r²SCAN+rVV10 gives the BeAl₂O₄(100) (olivine structure)–Rh(001) interface (remark: this method failed a lab check: a work of adhesion's change between two substrates) a W_sep of 2.06 J/m^2, an effective work of adhesion min(W_sep, 2γ_metal) of 2.06 J/m^2 and a contact angle of 109 °.

r²SCAN+rVV10 gives Al(100) on top of NaBr(100) (remark: this method failed a lab check: work of separation) a W_sep of 0.267 J/m^2.

r²SCAN+rVV10 predicts that the Ta₂C(011̄1) (anti-CdI2 structure)–Os(0001) interface has a W_sep of 4.78 J/m^2, an effective work of adhesion min(W_sep, 2γ_metal) of 4.78 J/m^2, a contact angle of 71.9 ° and an interface distance d_int of 2.22 Å.

r²SCAN+rVV10 predicts that LaCu₂(101̄0) on top of HfN(100) has a W_sep of 2.33 J/m^2, a shortest interfacial contact distance of 2.01 Å and a work function difference (LaCu₂ minus HfN) of 1.86 eV.

r²SCAN+rVV10 predicts that Pm-3m SmRh(110) on Fm-3m ZrO2(110) (remark: this method failed a lab check: work of separation) has a W_sep of 2.87 J/m^2.

r²SCAN+rVV10 gives F-43m AlP(110) on I-42d CaGeN2(110), fit 2 a W_sep of 1.58 J/m^2, a shortest interfacial contact distance of 1.84 Å and a potential step due to the interface dipole of 2.25 eV.

r²SCAN+rVV10 gives Fd-3m Ge(110) on F-43m CdTe(110) a W_sep of 0.891 J/m^2, a shortest interfacial contact distance of 2.53 Å and a potential step due to the interface dipole of 0.486 eV.

r²SCAN+rVV10 predicts that Pt₃Si(111̄) on top of TiAlN₂(001) [rock salt (100)] has a W_sep of 3.12 J/m^2, a shortest interfacial contact distance of 2.11 Å and a work function difference (Pt₃Si minus TiAlN₂) of 3.58 eV.

r²SCAN+rVV10 predicts that LiF(100) on top of MgAl₂C₂(0001) has a W_sep of 0.507 J/m^2, a shortest interfacial contact distance of 2.07 Å and a potential step due to the interface dipole of -1.66 eV.

r²SCAN+rVV10 predicts that RuO₂(100) on top of NbIr₃(110) has a W_sep of 3.30 J/m^2, a shortest interfacial contact distance of 1.94 Å and a work function difference (RuO₂ minus NbIr₃) of 1.84 eV.

r²SCAN+rVV10 predicts that Ti(101̄1) on top of V₂MoO₈(010) (remark: this method failed a lab check: work of separation) has a W_sep of 5.24 J/m^2.

r²SCAN+rVV10 gives Ir₂Si(010) on top of SrO(100) (remark: this method failed a lab check: work of separation) a W_sep of 1.35 J/m^2.

r²SCAN+rVV10 gives P-3m1 MgCl2(0001) on P63mc ZnO(10-10) a W_sep of 0.320 J/m^2, a shortest interfacial contact distance of 3.18 Å and a potential step due to the interface dipole of -0.268 eV.

r²SCAN+rVV10 gives SrNbO₃(010) on top of orthorhombic SrZrO₃(010) (remark: this method failed a lab check: work of separation) a W_sep of 2.88 J/m^2.

r²SCAN+rVV10 predicts that LaN(100) on top of RbLaO₂(101̄4) has a W_sep of 1.33 J/m^2, a shortest interfacial contact distance of 2.49 Å and a potential step due to the interface dipole of 1.23 eV.

r²SCAN+rVV10 predicts that YP(100) on top of BaO(100) (remark: this method failed a lab check: work of separation) has a W_sep of 1.15 J/m^2.